DFT results

Formula & Space group & System & Theory & Remark & Result \\
\hline
CSe & Pnma & at 1 GPa & rev-vdW-DF2 & doubtful: two programs disagree under rev-vdW-DF2 & theoretical direct band gap 1.655 eV \\
SnCd$_6$S$_3$Se$_4$ & Cm & - & MACE-MPA-0 (machine-learned potential) & without LO-TO splitting & highest phonon wavenumber at q = 0 (without LO–TO splitting) 216 cm⁻¹ \\
Fe2AgMg3 & P4/mmm & - & MACE-MPA-0 (machine-learned potential) & without LO-TO splitting & highest phonon wavenumber at q = 0 (without LO–TO splitting) 241 cm⁻¹ \\
SnZr$_4$C$_2$Se & P$\bar{6}$m2 & -0.75% biaxial strain in the (0001) plane & PBEsol & - & density of states within about 0.2 eV of the Fermi energy 0.334 states/eV per atom; elastic strain energy 1.533 meV per atom; avg. in-plane stress (+ = tension) -2.030 GPa \\
SrPb2Te3 & P-3m1 & - & rVV10+SOC & - & elastic stiffness coefficient c$_{13}$ 29.55 GPa; elastic stiffness coefficient c$_{33}$ 54.83 GPa; elastic stiffness coefficient c$_{44}$ 33.32 GPa; Poisson's ratio (Hill) 0.265; longitudinal sound velocity v$_l$ (polycrystalline) 3.130 km s⁻¹; transverse wave speed c$_T$ in a polycrystalline solid 1.771 km s⁻¹ \\
RaAs$_2$O$_6$ & P$\bar{3}$1m & +2.4% uniaxial strain along [1-100] & PET-MAD-S 1.6 (machine-learned potential) & - & mean atomic volume 14.1 Å³/atom \\
Al$_2$Hf$_6$PN & C2/m & on the lattice of Ti6Al2PN & PBEsol & - & density of states within about 0.2 eV of the Fermi energy 0.488 states/eV per atom \\
Ru$_3$Ti$_2$Zr$_2$N$_7$ & R3m & -1% biaxial strain in the (0001) plane & r2SCAN & - & strain perpendicular to the (0001) plane 1.170 % \\